Computed values

When Zr₃RhAu₂Al₃ [P6̄2m, #189] is calculated with r²SCAN, the electric field gradient V_zz at Al is -1.25 ×10²¹ V/m², the Al quadrupolar asymmetry parameter η_Q is 0.41, the Al quadrupolar coupling magnitude is 4.41 MHz and the position of the highest-frequency peak in the aluminum NQR spectrum is 1.28 MHz.

We ran r²SCAN on Sr2CuIn3 [Cm] and found that its elastic constant C46 is 7.2 GPa.